When a Hf atom (bonded to 1 H at 2.00 Å and 6 O at 2.06 to 2.28 Å; bonded to the added H; 4.8 Å into the amorphous Hf0.5Zr0.5O2 from the SiO2/Hf0.5Zr0.5O2 interface nearest the channel's upper face) at interstitial H (charge -1; 4.4 Å into the amorphous Hf0.5Zr0.5O2 from the SiO2/Hf0.5Zr0.5O2 interface nearest the channel's lower face) in a stack of Hf0.5Zr0.5O2 on Si(001) with an interfacial SiO2 layer is calculated with HSE06 ΔSCF (remark: atoms' shifts narrowly missed their lab check; one small model of the interface; includes a wider rearrangement of the stack; a final state kept from drawing electrons into an empty level; the frozen core made Hf's shifts 21% too large in test molecules; not converged with the cell's size), the Hf 4f BE shift (reference: mean peak position inside the amorphous Hf0.5Zr0.5O2, defect absent) is -0.20 eV.

When a Hf atom (bonded to 5 O at 2.00 to 2.08 Å and 1 H at 2.20 Å; bonded to the added H; 3.4 Å into the amorphous HfO2 from the interface) at an O vacancy with added H (charge +1; 1.9 Å into the amorphous HfO2 from the interface) in a stack of a-HfO2-coated WSe2 monolayer is calculated with r2SCAN ΔSCF on HSE06+D3(BJ) geometries (remark: atoms' shifts narrowly missed their lab check; one small model of the interface; the frozen core made Hf's shifts 21% too large in test molecules), the Hf 4f BE shift (reference: mean peak position inside the amorphous HfO2, defect absent) is 0.12 eV.

When a Hf atom (bonded to 5 O at 1.97 to 2.22 Å; 2.3 Å from the defect's centre; 1.4 Å into the amorphous HfO2 from the SiO2/HfO2 interface nearest the channel's upper face) at an O vacancy (charge 0; 0.6 Å into the amorphous SiO2 from the SiO2/HfO2 interface nearest the channel's upper face) in a stack of HfO2 on Si(110) with an interfacial SiO2 layer is calculated with HSE06 ΔSCF (remark: atoms' shifts narrowly missed their lab check; one small model of the interface; without the defect, a final state kept from drawing electrons into an empty level; a final state kept from drawing electrons into an empty level; the frozen core made Hf's shifts 21% too large in test molecules), the Hf 4f core-level shift relative to the same atom in the defect-free structure is -0.41 eV.

When a Hf atom (bonded to 7 O at 2.05 to 2.32 Å; bonded to the added O; 3.2 Å into the amorphous HfO2 from the interface) at interstitial O (charge 0; 2.8 Å into the amorphous HfO2 from the interface) in a stack of amorphous In3GaZn2O8 with an amorphous HfO2 overlayer is calculated with PBEsol ΔSCF on HSE06 geometries (remark: atoms' shifts narrowly missed their lab check; one small model of the interface; includes a wider rearrangement of the stack; atoms move off their sites; the frozen core made Hf's shifts 21% too large in test molecules), the Hf 4f BE shift (reference: mean peak position inside the amorphous HfO2, defect absent) is 0.36 eV, the Hf 4f initial-state shift with respect to the average binding energy in the interior of the amorphous HfO2 without the defect is 0.42 eV and the final-state shift ΔE_FS(Hf 4f) vs. the mean line inside a-HfO2 without the defect is -0.06 eV.

We ran LAK ΔSCF on r2SCAN geometries on a Hf atom (bonded to 4 O at 1.94 to 2.16 Å and 1 N at 2.02 Å; 2.0 Å from the defect's centre; 2.9 Å into the monoclinic HfO2(001) from the electrode's outer plane) at an O vacancy (2.0 Å into the monoclinic HfO2(001) from the electrode's outer plane) in a stack of m-HfO2(001) between two TaN(001) contacts (remark: atoms' shifts narrowly missed their lab check; one small model of the interface; the stack has a lower, rebuilt form; atoms move off their sites; without the defect, a final state screened by an electron from the metal, up to 1 eV under the poorly screened one; a final state screened by an electron from the metal, up to 1 eV under the poorly screened one; the frozen core made Hf's shifts 21% too large in test molecules) and found that its Hf 4f core-level shift relative to the same atom in the defect-free structure is -0.16 eV.

We ran PBEsol ΔSCF on r2SCAN geometries on Hf on Al's site next to interstitial H in rhombohedral LaAlO3 (space group R-3c) (charge 0, atom: Hf with 1 H at 1.88 Å and 6 O at 2.02 to 2.10 Å, part of the defect) (remark: such values missed their lab check, which had only other elements; the frozen core may make Hf's shifts 10 to 20% too large) and found that its Hf 4f BE shift referenced to the hafnium-on-aluminum defect with charge +1 is -0.41 eV.

We ran LAK ΔSCF on r2SCAN geometries on a Hf atom (bonded to 8 O at 2.01 to 2.36 Å; bonded to the added O; 3.1 Å into the monoclinic HfO2(010) from the electrode's outer plane) at interstitial O (1.3 Å outside the electrode's outer plane) in a stack of monoclinic HfO2(010) between W(110) electrodes with 5.6 more O per nm² (remark: atoms' shifts narrowly missed their lab check; one small model of the interface; a final state screened by an electron from the metal, up to 1 eV under the poorly screened one; the shift's zero is unsure by a few tenths of an eV; the frozen core made Hf's shifts 21% too large in test molecules) and found that its ΔE_B(Hf 4f) with respect to the mean E_B 3 to 5.5 Å from the metal in monoclinic HfO2(010) without the defect is 0.08 eV.

When a Hf atom (bonded to 6 O at 1.96 to 2.81 Å and 1 H at 1.99 Å; bonded to the added H; 1.2 Å into the orthorhombic Hf0.5Zr0.5O2 from the interface) at an O vacancy with added 2 H (charge +2; 0.7 Å into the amorphous SiO2 from the interface) in a stack of orthorhombic Hf0.5Zr0.5O2(100) on amorphous SiO2 is calculated with PBEsol ΔSCF on HSE06 geometries (remark: atoms' shifts narrowly missed their lab check; one small model of the interface; the alloy is an ordered stand-in; includes a wider rearrangement of the stack; the frozen core made Hf's shifts 21% too large in test molecules), the Hf 4f core-level binding-energy shift relative to the mean line inside the defect-free orthorhombic Hf0.5Zr0.5O2 is 0.13 eV, the initial-state component of the Hf 4f BE shift with respect to the mean line in undefected orthorhombic Hf0.5Zr0.5O2 is 0.08 eV and the screening part of the Hf 4f XPS chemical shift, measured from the mean line position within the orthorhombic Hf0.5Zr0.5O2 with the defect absent is 0.05 eV.

We ran HSE06 ΔSCF on a Hf atom (bonded to 6 O at 1.98 to 2.37 Å; 5.6 Å from the defect's centre; 1.3 Å into the amorphous HfO2 from the interface) at an O vacancy with added H (charge +3; 4.2 Å into the amorphous InGa3Zn2O8 from the interface) in a stack of amorphous HfO2 on amorphous InGa3Zn2O8 (remark: atoms' shifts narrowly missed their lab check; one small model of the interface; includes a wider rearrangement of the stack; atoms move off their sites; the passivant doesn't stay bonded at the defect; the frozen core made Hf's shifts 21% too large in test molecules) and found that its Hf 4f BE shift (reference: mean peak position inside the amorphous HfO2, defect absent) is 0.42 eV.

We ran r2SCAN ΔSCF on HSE06 geometries on a Hf atom (bonded to 5 O at 1.98 to 2.05 Å; 2.9 Å from the defect's centre; 1.2 Å into the amorphous HfO2 from the interface) at an O vacancy with added 2 H (charge +4; 1.0 Å into the amorphous InGaZn4O7 from the interface) in a stack of amorphous HfO2 on amorphous InGaZn4O7 (remark: atoms' shifts narrowly missed their lab check; one small model of the interface; includes a wider rearrangement of the stack; the passivant doesn't stay bonded at the defect; the frozen core made Hf's shifts 21% too large in test molecules) and found that its Hf 4f BE shift (reference: mean peak position inside the amorphous HfO2, defect absent) is 0.17 eV.

When a Hf atom (bonded to 6 O at 2.07 to 2.32 Å; 2.1 Å from the defect's centre; 1.1 Å into the orthorhombic Hf0.5Zr0.5O2 from the interface) at an O vacancy (charge 0; at the interface) in a stack of layer of (100)-oriented o-Hf0.5Zr0.5O2 with an amorphous Al2O3 underlayer is calculated with r2SCAN ΔSCF on HSE06 geometries (remark: atoms' shifts narrowly missed their lab check; one small model of the interface; the alloy is an ordered stand-in; the frozen core made Hf's shifts 21% too large in test molecules), the Hf 4f core-level shift relative to the same atom in the defect-free structure is -0.93 eV.

When the (Ti(Hf) + N(O)) complex in monoclinic HfO2 (charge -1, on the O site with 4 Hf at 2.14 to 2.25 Å, atom: Hf with 6 O at 2.04 to 2.25 Å and 1 N at 2.16 Å, 2.2 Å from the defect) is calculated with r2SCAN ΔSCF (remark: such values missed their lab check, which had only other elements; the frozen core may make Hf's shifts 10 to 20% too large), the Hf 4f binding energy shift with respect to the pristine bulk is -0.59 eV, the Hf 4f initial-state CLS vs. defect-free bulk is -0.46 eV and the screening contribution to the Hf 4f binding-energy shift with respect to the pristine crystal is -0.13 eV.